Simulation summary

Within r2SCAN+SOC, ordered Zr2Al0.25In0.75 (Imm2, orthorhombic) is found to have a theoretical VBM–CBM gap of 0.00 eV.